DFT results

radium rhodium fluoride RaRhF6 (#166), (11-20) surface, t_film = 3.8 Å / DFT (r2SCAN) / maximum local spin moment: 0.641 Bohr magnetons
C2CdNiO6 (#148) / SOGGA / maximum local spin moment: 1.582 Bohr magnetons
magnesium nickel oxide MgNi2O4 (#63) / HSEsol / maximum local spin moment: 0.960 Bohr magnetons
barium calcium iron oxide Ba3CaFe2O9 (#164) / HLE17 / maximum local spin moment: 2.668 Bohr magnetons
rubidium neodymium sulfide RbNdS2 (#166), (11-20) surface, t_film = 4.1 Å / HSEsol / maximum local spin moment: 2.857 Bohr magnetons
scandium vanadium oxide Sc2V2O7 (#12), (010) surface, t_film = 4.4 Å / HISS / maximum local spin moment: 0.821 Bohr magnetons
vanadium chromium gallium selenide V2Cr2GaSe8 (#44) / HSEsol / maximum local spin moment: 3.116 Bohr magnetons
6H-Ba4O9Ta2 (#176), substitutional ruthenium on the tantalum site (Ru_Ta), site fraction 1/4 / DFT (r2SCAN) (remark: doubtful) / maximum local spin moment: 1.646 Bohr magnetons